Formula, Symmetry, Functional, Distance to the next valence band [eV]
PS₄Sr, P-1, r2SCAN+rVV10, 0.39